First-principles data

Calculations on the Ca2Ir2InSn3 (010) surface (Cm) (6.5 Å film) with HSE06 (remark: doubtful) yield a density of states within about 0.2 eV of the Fermi energy of 0.539 states/eV per atom.
With TM, we obtain for a neutral germanium monovacancy (next to 6 Pt and 1 Ru) in RuPt4NiGe4 (Amm2) (30-atom cell, from the pure elements) (remark: doubtful: it includes the strain energy of another functional's geometry) an E_form of 3.01 eV.